Task: estimate the r2SCAN+D3(BJ) result for Nb3WS5Te3 [Cm] (remark: doubtful: it includes the strain energy of another functional's geometry).
Answer: alloy formation enthalpy from the Cm parent compounds W4S5Te3 and Nb4S5Te3 9.614 meV per atom